Crystal & Theory & Computed band gap [eV] \\
\hline
cubic cesium lead trichloride & HSE06 & 2.89 \\